Computed values

Lu-Ni compound LuNi5 (space group P6/mmm), under uniaxial strain of +3% in the [0001] direction, other dimensions fixed | PBEsol | net magnetic moment μ 0.2 μB/atom
Mg3STe2 (space group Imm2) | HSE06 | calculated energy band gap 2.8 eV
Co-Pt compound Co2Pt7 (space group P-31m) | PBEsol | vt (polycrystal) 2.311 km/s | θD from the mean sound velocity 318.4 K
Pd4Si (space group P4/nmm), +1.2% shear strain between [100] and [001] | r2SCAN | density of electronic states g(E) within roughly 0.2 eV on either side of the Fermi level 0.366 states/eV per atom | energy relative to the unstrained structure 0.355 meV/atom | shear component of the stress tensor 0.618 GPa
TiNb2Cu (space group P4mm) | AM05 | calculated energy band gap 0.0 eV
CTe2 (space group Pbcn), biaxial ε∥ = +1.2%, (001) plane | HSE06+D3 | calculated lowest direct band-gap energy E_dir 1.696 eV
FeIr6Al (space group P4/mmm), spins 120° spiral | LDA (remark: doubtful) | net magnetic moment μ 0.0 μB/atom
Ca3BeN2O (space group P4/mmm) | MACE-MPA-0 (machine-learned potential) (remark: without LO-TO splitting) | highest Γ-point phonon frequency 1226 cm⁻¹